With r2SCAN, we obtain for orthorhombic LaNiPdAs$_2$ (F222, no. 22) a density of states N(E) averaged over approximately E$_F$ ± 0.4 eV of 0.429 states/eV per atom, an ω$_{max}$(Γ) of the simulation cell of 227.5 cm^-1 and a mixing energy relative to LaNi$_2$As$_2$ and LaPd$_2$As$_2$ in the I4/mmm structure of 46.86 meV atom⁻¹.
Calculations on SrRu2GeAs (I4mm) with PBEsol yield a density of states N(E) averaged over approximately E$_F$ ± 0.4 eV of 0.488 states/eV per atom and an ω$_{max}$(Γ) of the simulation cell of 281.0 cm^-1.
Calculations on ReNb₂ZrS₈ (P3m1, no. 156) with r2SCAN yield a density of states N(E) averaged over approximately E$_F$ ± 0.4 eV of 0.431 states/eV per atom, a spin polarization ratio near the Fermi energy of -19.54 % and a largest on-site spin moment of 0.478 Bohr magnetons.
With PBEsol, we obtain for monoclinic Ca$_2$RuPtO$_6$ (C2/m, no. 12) a density of states N(E) averaged over approximately E$_F$ ± 0.4 eV of 0.354 states/eV per atom, a spin polarization ratio near the Fermi energy of -1.58 %, a largest on-site spin moment of 1.024 Bohr magnetons and a mixing energy relative to CaPtO$_3$ and CaRuO$_3$ in the Cmcm structure of 5.403 meV atom⁻¹.
With HSE06+D3(BJ), we obtain for Ti₂SSeTe₂ (P3m1, No. 156) a density of states N(E) averaged over approximately E$_F$ ± 0.4 eV of 0.311 states/eV per atom.
With r2SCAN, we obtain for monoclinic CaEuSn$_4$ (P2/m, no. 10) a density of states N(E) averaged over approximately E$_F$ ± 0.4 eV of 0.346 states/eV per atom, a spin polarization ratio near the Fermi energy of 68.70 %, an ω$_{max}$(Γ) of the simulation cell of 169.9 cm^-1, a largest on-site spin moment of 6.970 Bohr magnetons and a mixing energy relative to CaSn$_2$ and EuSn$_2$ in the P-3m1 structure of 0.305 meV atom⁻¹.
Calculations on Co4NiPd3Si4 (I-42m) with PBEsol yield a density of states N(E) averaged over approximately E$_F$ ± 0.4 eV of 1.008 states/eV per atom, a spin polarization ratio near the Fermi energy of -35.18 % and a largest on-site spin moment of 0.417 Bohr magnetons.
Calculations on AlB2-type ScB2 (P6/mmm) with LDA yield a density of states N(E) averaged over approximately E$_F$ ± 0.4 eV of 0.304 states/eV per atom.